{"compound": "W11Al4 (-113)", "space_group": "No. 2", "method": "DFT (r2SCAN)", "surface energy per unit area [J m-2]": 2.83}
{"compound": "Fe3CrV4O16", "space_group": "No. 5", "system": "double counting: following, kelvin: 600", "method": "PBEsol+DMFT at 600 K", "magnetic-ion PDOS normalized to the total DOS at the poorer DMFT gap edge (0 when the gap is absent or determined by a wide band) [%]": 1}
{"compound": "NaZnGe", "space_group": "No. 14", "method": "DFT (r2SCAN)", "compression modulus [GPa]": 40}
{"compound": "W2CuAl5", "space_group": "No. 115", "method": "r2SCAN+rVV10", "average surface energy of the equilibrium crystal shape [J m-2]": 2.38, "ECS flatness": 1.111, "elongation ratio of the Wulff shape": 1, "Wulff shape sphericity Ψ": 0.93, "E_form (5 nm NP) [eV/atom]": 0.090}